DFT results

Crystal & System & Functional & Remark & Forward barrier E$_a$,fwd, referenced to the adsorbed reactant [eV] \\
\hline
the reaction CH3C(CH2)(CH3)N* → CH3C(CH2)CH3* + N* on Mo(110) & - & RPBE//rev-vdW-DF2 & - & 0.68 \\
reaction Ru(acac)2(CO)* → Ru(acac)(CO)* + acac* on Ru(10-11) & acac: acetylacetonate & r2SCAN+rVV10//rev-vdW-DF2 & the same calculation in rev-vdW-DF2 missed its lab check; the barrier may be too low, as DFT didn't follow the whole path & 0.63 \\